SiCl3OC(CH3)(CHC(CH3)(O)) adsorbed on Ru/Si-terminated CsCl-type RuSi(110)
functional: rev-vdW-DF2
remark: this method missed its lab check; a lower, chelated state may have been missed
surface binding energy of the adsorbate, Eb (negative if bound): -1.19 eV
formation energy with gas-phase CH4, H2O, SiH4, HCl and H2 molecules as reference: 1.32 eV

the reaction CH3C(C)CH2* → CH3C(C)CH* + H* on Mo(110)
functional: rev-vdW-DF2
remark: this method missed its lab check
ETS − EIS, with the adsorbed reactant as initial state: 0.45 eV

alpha-silicon nitride, calcium substitutional on silicon, 6c Wyckoff site, 4 N neighbors, mean distance 1.74 Å
functional: HSE06 hybrid DFT
remark: this charge state isn't settled
dNN(Ca–N) at q = -2: 2.24 angstrom
calcium displacement from the lattice site in the -2 charge state: 2.01 angstrom

Si(100)-(2×1) with 0.5 ML NH2 and 0.5 ML H (one of each on every dimer, NH2 all on one side of the row), band of the symmetric Si-C stretch of CH3 bonded to Si (mixed with the bend of NH bonded to two Si; one mode per cell) at the reacting site after the step N-H* + SiMe3(NMe2) → N-SiMe3* + HNMe2, in-plane cell area of 1.2 nm²
functional: r²SCAN+rVV10
remark: the product may have lower forms
avg. bond length (stretching bonds): 1.871 angstrom
bond-parallel Cartesian force constant k∥ between the two bonded atoms: 14.5 eV/Å²
share of the assigned vibration in the band: 46 %